First-principles data

Compound, Symmetry, Method, Remark, ΔH_mix relative to Sc₂Ge₂Se₅ (P-3m1) and Sc₂Ge₂S₅ (P-3m1) [meV/atom]
Sc₂Ge₂Se₂S₃, "P3m1, no. 156", rVV10, doubtful: the cell and its end members may not have kept one structure, 13.44